* Al(N(CH₃)₂)3 + NH₂ → Al(CH₃NCH₂)(N(CH₃)₂)2 + NH₃ in the gas phase: transition-state theory with Eckart tunneling on r2SCAN-D4//ωB97X-D3(BJ) (remark: in ωB97M-V at 300 °C it's limited by collisions, so only an upper bound; overstated, as the saddle lies below the reactants) log₁₀ of the rate coefficient in cm³ molecule⁻¹ s⁻¹ at 100 °C in the high-pressure limit -9.2, log₁₀ of the rate coefficient in cm³ molecule⁻¹ s⁻¹ at 200 °C in the high-pressure limit -9.2, log₁₀ of the rate coefficient in cm³ molecule⁻¹ s⁻¹ at 300 °C in the high-pressure limit -9.1, log₁₀ of the rate coefficient in cm³ molecule⁻¹ s⁻¹ at 400 °C in the high-pressure limit -9.1
* bare Mo(110), F atom (bonded to C, and to Mo of the surface) of intact adsorbed CH3F, coverage 0.89 per nm²: PBEsol ΔSCF on r2SCAN+rVV10 geometries (remark: not checked against measurements) ΔBE(F 1s) vs. F bonded to C in CH₃F(g) (adsorbate-free surface work function Φ added) -1.43 eV
* cubic indium phosphide in F4̄3m, P–P complex (P_In–P_In), charge -1, spin 1/2, about C1 symmetry, nucleus: In with 4 P at 2.56 to 2.57 Å, 4.45 Å from the atom with the most spin: PBEsol on HSE06 geometries (remark: this charge is never the stable one) net unpaired spin inside the atomic Voronoi polyhedron 0.029 electrons
* fluorinated monoclinic HfO₂(1̄11) surface (18.3 F/nm²), surface F atom (bonded to 2 Hf; 1.3 Å below the adsorbate-free surface's top heavy atom) beside intact adsorbed Si(OEt)4, θ = 0.76 nm⁻²: HSE06 ΔSCF on r2SCAN+rVV10 geometries (remark: its lab check passed, but had no case like this; the surface is metastable, as it has a lower form; a bond of the surface opens) F 1s binding energy (referenced to the vacuum level of the adsorbate-free surface, calibrated to one measured line) 693.13 eV